{"compound": "Ba16GaZr3O24", "space_group": "P1", "method": "r2SCAN0", "remark": "the magnetic order is undecided", "net magnetization [μ_B/atom]": 0.02}
{"compound": "PaBeAl3C4", "space_group": "Cm", "method": "DFT (r2SCAN)", "net magnetization [μ_B/atom]": 0.00}
{"compound": "Y2PtN2", "space_group": "I4/mmm", "method": "r2SCAN+rVV10", "net magnetization [μ_B/atom]": 0.00}
{"compound": "Cs10ICl9", "space_group": "P4/mmm", "method": "r2SCAN+rVV10", "net magnetization [μ_B/atom]": 0.00}